DFT results

With DFT-r2SCAN, we obtain for Co2NI in No. 115 (remark: doubtful: it includes the strain energy of another functional's geometry) a formation energy per atom of 0.57 eV per atom.

With DFT-PBE, we obtain for InGaN2 in P3m1 a Voigt–Reuss–Hill shear modulus of 69.60 GPa, a Young's modulus (Voigt–Reuss–Hill average) of 179.1 GPa, a second-order elastic constant C11 of 233.7 GPa, a second-order elastic constant C12 of 94.57 GPa and a second-order elastic constant C13 of 79.81 GPa.

With DFT-PBEsol, we obtain for ordered Hf0.5Zr0.5Sn0.5Ge0.5O4 in No. 6 (-1% uniaxial strain along [001]) a conduction-band effective mass of 0.38 m0.

Calculations on OsCoSb4 in No. 10 with DFT (LDA) yield an atomic volume of 20.1 Å^3/atom.

With r²SCAN+rVV10, we obtain for PbSe in No. 63 a lattice constant a of 4.274 Å, a b of 11.99 Å, a c lattice constant of 4.433 Å, a ρ of 8.364 g/cm3, a mean NN distance of 2.810 Å and a shortest Pb nearest-neighbor distance of 2.810 Å. Experiment gives PbSe (Fm-3m) a density of 8.3 g/cm³.

With PET-OMat-S (machine-learned potential), we obtain for BaFe2ZrO6 in No. 123 (remark: without LO-TO splitting) a highest phonon wavenumber at q = 0 (without LO–TO splitting) of 773 cm⁻¹.

With optB88-vdW, we obtain for ordered Ge0.5Si0.5C in No. 160 a calculated band gap of 1.68 eV.

With rigid-ion Morse (force field), we obtain for SnSi2O6 in No. 5 (-0.5% uniaxial strain along [100]) (remark: doubtful: it relaxed to a cell whose proportions differ from the given one's by over 8%) an atomic volume of 14.8 Å^3/atom.